Formula, Space group, Functional, Bulk modulus K [GPa]
Sc2NbMo3, "R-3m, no. 166", PET-MAD-S 1.6 (machine-learned potential), 142
In8Sb2AsP3, Pm, GGA-PBEsol, 60
IrRu7, "Fm-3m, no. 225", MACE-MPA-0 (machine-learned potential), 341
TlBiSTe, "R3m, no. 160", SevenNet-0 (machine-learned potential), 27